DFT results

We ran GGA-PBEsol on Cs2InBiI6 in R-3 and found that its heat of formation is -1.1 eV per atom.
When Ag2CuAsSe4 in I-4, no. 82 is calculated with GGA-PBEsol, the heat of formation is -0.1 eV per atom.